amorphous SiO2 surface bearing 4.1 OH groups per nm², reaction O-[C3H9Si]* + MoF6 → O-MoF5* + [C3H9Si]F at a full inhibitor layer of (dimethylamino)trimethylsilane (bound by SiMe3(NMe2) + H* → SiC3H9* + C2H7N; 2.8 per nm²), less one molecule per cell,, 1.45 nm² cell; HSE06-D3(BJ)//r2SCAN+rVV10 (remark: not checked against measurements; one patch of a glass that a learned potential made; the slab has a lower form); reaction energy with the products still adsorbed, referenced to the separated reactants -0.45 eV
intermediate in the aqueous cleavage of the Si-O bond of Si(CH3)2(OH)-OSi(OH)3 (a cluster model of a low-k organosilicate) by HF, 3 further explicit waters, etchant at 1 mol/L, associative path; at this point: adduct; B3LYP-D4/C-PCM; r(Si–O_leaving) 1.805 Å; new-bond length d(Si–F) 1.801 Å; new bond–leaving group bond angle 170 °
Gd–Ce co-doped polar o-phase Hf0.5Zr0.5O2 (Pca2_1) with Gd on 6.25% and Ce on 3.12% of cation sites, compensated by vacancies on 1.56% of O sites, stress-free, one quasi-random Zr15Hf14Gd2CeO63 cell; r2SCAN+rVV10; V per cation 34.18 Å^3; avg. polar displacement of anions vs. ideal fluorite lattice sites 0.262 Å
4H-silicon carbide, Cr-for-C substitution (Cr_C), on the 2a site with 4 Si neighbours at a mean 1.89 Å, with the pure elements as reservoirs; HSE06 (remark: a hybrid suits this metal reservoir poorly; not checked against measurements); midgap formation energy 6.37 eV; preferred defect charge q with the electron chemical potential at mid-gap 1 e; defect formation energy of the +3 charge state for EF at the valence band edge 3.87 eV; defect formation energy of the +2 charge state for EF at the valence band edge 4.13 eV; defect formation energy of the +1 charge state for EF at the valence band edge 4.80 eV; defect formation energy of the 0 charge state for EF at the valence band edge 6.97 eV
interstitial Al in amorphous Na2Si2O5, charge +3, mean over cells; r²SCAN (remark: a learned potential made the glass); Bader charge on the aluminum (Al) atom at the migration transition state 2.58 e; net spin moment at the migration saddle point 0 Bohr magnetons; shortest interatomic distance to Al at the migration transition state 1.75 Å; E_strain(TS) of the amorphous host, migration 8.23 eV
gas-phase reaction ZnMe(OAc) → ZnMe + OAc; PBE0-D3(BJ); shortest Zn-O bond to the ligand that leaves, measured in the reactant before dissociation 2.033 Å; longest Zn-O bond length to the leaving ligand in the reactant 2.036 Å; total Wiberg-Mayer bond order to the leaving ligand 0.34; Bader fragment charge of the leaving ligand before dissociation -0.70 e; De (frozen fragment geometries) 445 kJ/mol
a-InGaZnO (In:Ga:Zn = 1:1:4), O atom (bonded to 4 Zn at 1.94 to 2.05 Å), defect-free, quenched sample 4; HSE06 on r2SCAN geometries (remark: such values missed their lab check; a learned potential made the glass); ¹⁷O quadrupole coupling constant (C_Q) 3.96 MHz
fluorinated wurtzite ZnO (10-10) surface with an F coverage of 11.9 nm⁻², reaction Zn(tfac)* + F* + Htfac(g) → Zn(tfac)2* + HF(g) (tfac = trifluoroacetylacetonate) at a top Zn atom (originally bonded to 4 F and 1 O), 1.34 nm² cell; rev-vdW-DF2//r2SCAN+rVV10 (remark: not checked against measurements; the surface is metastable, as it has a lower form); ΔE of ligand uptake -0.29 eV
anatase TiO2 [I41/amd], Al on Ti's site next to a vacancy of O, charge +1, atom: Ti with 5 O at 1.84 to 1.94 Å, 2.1 Å from the defect; r2SCAN ΔSCF (remark: such values missed their lab check, which had only other elements; HSE06 may give another structure); change in titanium 2p binding energy from its perfect-crystal value -0.25 eV; initial-state contribution to the Ti 2p core-level shift relative to the perfect crystal -0.44 eV; screening contribution to the Ti 2p binding-energy shift with respect to the pristine crystal 0.19 eV
the asymmetric 44.4° grain boundary (1 -11 5)/(-1 -1 1) (Σ21) in CsCl-type NiAl; PBEsol (remark: not checked against measurements); γGB 1.22 J/m²
O vacancy in amorphous In–Ga–Zn–O with a cation ratio In:Ga:Zn of 4:2:3, 168-atom sample no. 4; HISS + transition-state theory with r2SCAN prefactors (remark: a learned potential made the glass; not checked against measurements); diffusion activation energy of the defect (charge state +2, 100–400 °C) 1.30 eV; log₁₀(D₀ / cm² s⁻¹) for charge state +2, 100–400 °C -1.8
1T-hafnium disulfide [P-3m1], Si-for-Hf substitution (Si_Hf), with the pure elements as reservoirs; r2SCAN+rVV10 with HSE06 band edges (remark: not checked against measurements); midgap formation energy 4.38 eV; preferred defect charge q with the electron chemical potential at mid-gap 0.00 e